Simulation summary

Compound	Space group	Case	Method	Remark	ΔE_f [eV]
orthorhombic CrSr2O4Cl	Pbcm	C_i[0], 32-atom cell, chemical potentials of the pure elements	r²SCAN	doubtful	3.84
orthorhombic InGaN2 (indium gallium nitride)	Pmc2_1	V_In[0], 32-atom cell, chemical potentials of the pure elements	GGA-PBEsol	-	6.14
cubic intermetallic GaNi2Al	Fm-3m	V_Ga[0], 32-atom cell, chemical potentials of the pure elements	rVV10	doubtful: it includes the strain energy of another functional's geometry	1.49
monoclinic Mg3NiF8 (magnesium nickel fluoride)	P2/m	V_F[0] (site 1 of 4), 24-atom cell, chemical potentials of the pure elements	r²SCAN	doubtful: it includes the strain energy of another functional's geometry	7.54